* amorphous Ga-Zn-O with Ga:Zn = 1:2, hydroxyl's H at interstitial H (charge -1; with two electrons trapped on metals): LAK on r2SCAN geometries (remark: such values missed their lab check, which had only other elements; a learned potential made the glass; some sites may ionize in a larger cell; some sites aren't minima in HSE06; most sites include a lasting rearrangement of the glass; most sites are probably less stable than at charge +1) mean abs(C_Q) for ²H over 32 sites 0.238 MHz, ²H quadrupole coupling e²qQ/h (C_Q), smallest magnitude among 32 sites 0.112 MHz, ²H nuclear quadrupole coupling constant C_Q (absolute value, maximum over 32 sites) 0.303 MHz, 1σ width of the distribution of ²H quadrupolar coupling (C_Q) magnitudes over 32 sites 0.059 MHz, ⟨abs(C_Q)⟩ of ²H over 3 sites whose O is bonded to 2 Ga 0.214 MHz, unsigned quadrupolar coupling C_Q of the ²H nucleus, average of the 5 sites where its oxygen atom has bonds to 1 Ga and 1 Zn 0.255 MHz
* In-Ga-Zn oxide (amorphous, 1:3:6 metal atomic ratio), hydroxyl's H at an O vacancy holding two H (charge +2): HSE06 on r2SCAN geometries (remark: such values missed their lab check, which had only other elements; a learned potential made the glass; some sites aren't minima in HSE06; some sites include a lasting rearrangement of the glass) mean abs(C_Q) for ²H over 8 sites 0.238 MHz, ²H quadrupole coupling e²qQ/h (C_Q), smallest magnitude among 8 sites 0.183 MHz, ²H nuclear quadrupole coupling constant C_Q (absolute value, maximum over 8 sites) 0.286 MHz, 1σ width of the distribution of ²H quadrupolar coupling (C_Q) magnitudes over 8 sites 0.032 MHz